Q: What does transition-state theory on HSE06-D3(BJ)//r²SCAN+rVV10 (no better than guessing on published processes) give for the initial uptake of (1,3-cyclohexadiene)(p-cymene)ruthenium with no inhibitor on OH-terminated Cu2O(100) (5.6 bridging groups per nm², a model for native Cu oxide) relative to OH-terminated amorphous SiO2 (4.1 groups per nm²) (P_prec = 10 Pa) (remark: r2SCAN+rVV10 missed its lab check on sticking probabilities; first steps on ideal surfaces, not a film's selectivity; one patch of a glass that a learned potential made; the limits are for a further step that takes 1 s or no time; the slab has a lower form; this approach missed its lab check on selectivity; uptake on SiO2 may be too low; uptake on oxidised Cu may be too low)?
A: The lower limit of log10(uptake rate on oxidized Cu / uptake rate on SiO2) at 150 °C is -16.3, the lower limit of log10(uptake rate on oxidized Cu / uptake rate on SiO2) at 250 °C is -15.8, the lower limit of log10(uptake rate on oxidized Cu / uptake rate on SiO2) at 350 °C is -14.5, the upper bound of the log10 uptake-rate ratio of oxidised Cu to SiO2 at 150 °C is 8.2, the upper bound of the log10 uptake-rate ratio of oxidised Cu to SiO2 at 250 °C is 0.4 and the upper bound of the log10 uptake-rate ratio of oxidised Cu to SiO2 at 350 °C is 2.4.